Computed values

Calculations on the gas-phase dissociation Cr(CO)4(SMe2)⁺ → Cr(CO)3(SMe2)⁺ + CO with ωB97M-V//ωB97X-D3(BJ) (remark: not checked against measurements; far from the other functionals; the double hybrid and the other functionals disagree; a ground state's spin is unsure) yield a dissociation energy at 0 K of 0.44 eV.
Calculations on the gas-phase dissociation PdH(hfac)⁺ (rearranged) → Pd(hfac) + H⁺ (hfac: hexafluoroacetylacetonato) with ωB97M-V//ωB97X-D3(BJ) (remark: not checked against measurements) yield a dissociation energy at 0 K of 8.14 eV.